First-principles data

orthorhombic ZrTi3O8 (zirconium titanium oxide) (C222) by DFT (PBEsol) → crystal density 4.162 g/cc, average nearest-neighbor distance ⟨dNN⟩ 1.939 Å, lattice parameter a 5.406 Å, unit cell dimension b 9.893 Å, c 5.414 Å, mean Ti–neighbor distance (6 nearest neighbors) 1.961 Å
hcp Cd (P63/mmc) by DFT (PBEsol) → crystal density 8.945 g/cc, average nearest-neighbor distance ⟨dNN⟩ 2.969 Å, lattice parameter a 2.969 Å, c 5.469 Å, ⟨d⟩ from the Cd site to its 12 NNs 3.098 Å [observed: density = 8.64 g/cm³ (given as specific gravity), a = 2.979, c = 5.616 Å (hcp, polycrystal, 298 K, powder x-ray diffraction)]
trigonal Co-Rh-Al compound Co2RhAl3 (P-3m1) by DFT (PBEsol) → crystal density 6.992 g/cc, average nearest-neighbor distance ⟨dNN⟩ 2.458 Å, lattice parameter a 4.066 Å, c 5.004 Å, mean Co–neighbor distance (8 nearest neighbors) 2.487 Å, mean Rh–neighbor distance (8 nearest neighbors) 2.509 Å
diamond (C), -2% (001) biaxial strain by DFT (PBEsol) → crystal density 3.673 g/cc, average nearest-neighbor distance ⟨dNN⟩ 1.522 Å, minimum distance from C to its nearest neighbors 1.522 Å, longest C bond length in the first coordination shell 1.522 Å, perpendicular strain ε⊥ along the (001) normal 0.538 % [observed: unstrained C (diamond, Fd-3m): density = 3.52 g/cm³ (natural)]
cubic K3LiF4 (potassium lithium fluoride) (Pm-3m) by DFT (PBEsol) → crystal density 2.466 g/cc, average nearest-neighbor distance ⟨dNN⟩ 2.564 Å, lattice parameter a 5.128 Å, mean Li–neighbor distance (6 nearest neighbors) 2.564 Å, mean K–neighbor distance (6 nearest neighbors) 2.564 Å
MgPb3Se4 (Pm-3m) by DFT (r2SCAN) → crystal density 7.206 g/cc, average nearest-neighbor distance ⟨dNN⟩ 3.026 Å, lattice parameter a 6.052 Å, mean Pb–neighbor distance (6 nearest neighbors) 3.026 Å, mean Mg–neighbor distance (6 nearest neighbors) 3.026 Å
tetragonal Mo-Ta-W compound MoTaW2 (P4/mmm) by DFT (PBEsol) → crystal density 16.73 g/cc, average nearest-neighbor distance ⟨dNN⟩ 2.749 Å, lattice parameter a 4.488 Å, c 3.177 Å, ⟨d⟩ from the Mo site to its 8 NNs 2.749 Å
rhombohedral SnN3 (tin nitride) (R-3m) by DFT (PBEsol) → crystal density 6.107 g/cc, average nearest-neighbor distance ⟨dNN⟩ 1.673 Å, lattice parameter a 6.428 Å, c 7.328 Å, ⟨d⟩ from the N site to its 2 NNs 1.439 Å
tetragonal Ga2InPSb2 (I-4m2) by DFT (r2SCAN) → crystal density 5.281 g/cc, average nearest-neighbor distance ⟨dNN⟩ 2.577 Å, lattice parameter a 4.262 Å, c 18.30 Å, ⟨d⟩ from the Sb site to its 4 NNs 2.701 Å
trigonal TiNbGe (titanium niobium germanide) (P3m1) by DFT (PBEsol) → crystal density 6.966 g/cc, average nearest-neighbor distance ⟨dNN⟩ 2.724 Å, lattice parameter a 3.029 Å, c 6.404 Å, ⟨d⟩ from the Ge site to its 6 NNs 2.727 Å
hexagonal N4SbTaZr2 (P-6m2) by DFT (PBEsol) → crystal density 9.003 g/cc, average nearest-neighbor distance ⟨dNN⟩ 2.237 Å, lattice parameter a 3.110 Å, c 11.92 Å, ⟨d⟩ from the Sb site to its 6 NNs 2.695 Å
rhombohedral BrLiO3 (R3m) by DFT (r2SCAN) → crystal density 2.774 g/cc, average nearest-neighbor distance ⟨dNN⟩ 1.719 Å, lattice parameter a 5.584 Å, c 8.970 Å, ⟨d⟩ from the Li site to its 9 NNs 2.850 Å [observed: BrLiO3 (phase not stated): density = 3.62 g/cm³ (298 K, pycnometry)]
monoclinic TaNbP2 (tantalum niobium phosphide) (Pc) by DFT (PBEsol) → crystal density 8.992 g/cc, average nearest-neighbor distance ⟨dNN⟩ 2.513 Å, lattice parameter a 4.688 Å, unit cell dimension b 4.688 Å, c 6.111 Å, conventional unit-cell parameter β 112.6 deg
hexagonal Ta2VN3 (tantalum vanadium nitride) (P-6) by DFT (PBEsol) → crystal density 12.00 g/cc, average nearest-neighbor distance ⟨dNN⟩ 2.044 Å, lattice parameter a 5.079 Å, c 2.818 Å, ⟨d⟩ from the V site to its 6 NNs 2.074 Å
tetragonal SeSiTi (P4/nmm) by DFT (PBEsol) → crystal density 5.453 g/cc, average nearest-neighbor distance ⟨dNN⟩ 2.571 Å, lattice parameter a 3.469 Å, c 7.842 Å, ⟨d⟩ from the Ti site to its 9 NNs 2.669 Å
2H-AlCuO2 by DFT (PBEsol) → crystal density 5.134 g/cc, average nearest-neighbor distance ⟨dNN⟩ 1.867 Å, lattice parameter a 2.848 Å, c 11.28 Å, ⟨d⟩ from the Al site to its 6 NNs 1.907 Å [observed: a = 2.863, c = 11.314 Å (delafossite, 2H); AlCuO2 (delafossite, R-3m): density = 5.06 g/cm³]